First-principles data

We ran PBE0@PBE on Ga₂AlP₃ [I-4m2, #119] and found that its calculated E_g is 2.98 eV.
When Cs₄I₃Br [Im-3m, #229] (at 6 GPa) is calculated with HSE06, the calculated E_g is 4.53 eV.
We ran PBE on HfZrCl₈ [P2, #3] and found that its calculated E_g is 3.61 eV.
When CrNb₃S₆ [P6₃22, #182] (no spin) is calculated with PBEsol, the calculated E_g is 0.00 eV.
When InGa₂Al₃N₆ [Cm, #8] (+2.4% biaxial strain in the (010) plane) is calculated with HSE06@PBE, the calculated E_g is 2.72 eV.
When ScIn2GaN4 [Cm] (-1.5% biaxial strain in the (001) plane) is calculated with PBE, the calculated E_g is 1.04 eV.
We ran PBE on CdCO₃ (cadmium carbonate) [Pnma, #62] and found that its calculated E_g is 2.20 eV.
We ran PBE on KLaZr2O6 [Imm2] and found that its calculated E_g is 3.66 eV.